Simulation summary

Formula, System, Functional, Remark, Result
amorphous indium gallium zinc oxide with an atomic ratio of In:Ga:Zn = 1:1:2, "O atom (bonded to 3 In and 1 Zn at 2.06 to 2.19 Å), defect-free, quenched sample 3", LAK on r2SCAN geometries, such values missed their lab check; a learned potential made the glass, nuclear quadrupole coupling constant C_Q of ¹⁷O 1.18 MHz
"InGaZnO₄ (amorphous, low density, 5.24 g/cm³)", "O atom (bonded to 2 In and 1 Ga; 2.74 Å from the defect) at an O vacancy (charge +2; the missing O was bonded to 2 In and 1 Ga; nearest metals In at 2.4 Å, Ga at 2.5 Å, In at 2.6 Å, Ga at 3.2 Å and In at 3.4 Å)", LAK on r2SCAN geometries, such values missed their lab check; a learned potential made the glass, nuclear quadrupole coupling constant C_Q of ¹⁷O 4.07 MHz
amorphous In-Ga-Zn oxide (In:Ga:Zn = 1:3:6), "O atom (neighbours Ga at 1.83 Å (which has 3 O), Zn at 2.04 Å (4 O), Zn at 2.12 Å (4 O), Zn at 2.21 Å (3 O); 2.49 Å from the defect) at an O vacancy (charge 0; the missing O was bonded to 1 Ga and 3 Zn; nearest metals Zn at 1.4 Å, Zn at 1.6 Å, Zn at 2.0 Å, Ga at 2.5 Å and Zn at 2.9 Å)", LAK on r2SCAN geometries, such values missed their lab check; a learned potential made the glass, nuclear quadrupole coupling constant C_Q of ¹⁷O -4.54 MHz; electric field gradient asymmetry parameter 0.32
amorphous Ga-Zn oxide (Ga:Zn = 1:2), "O atom (bonded to 2 Ga and 1 Zn; 3.50 Å from the defect) at interstitial H (charge -1; as a hydroxyl; nearest metals Zn at 2.4 Å, Ga at 2.4 Å, Zn at 2.4 Å, Zn at 2.7 Å and Zn at 2.7 Å)", r2SCAN meta-GGA, "such values missed their lab check; a learned potential made the glass; metals trap two of the electrons, and in HSE06 such forms are almost never as stable as charge +1", nuclear quadrupole coupling constant C_Q of ¹⁷O 4.97 MHz; electric field gradient asymmetry parameter 0.67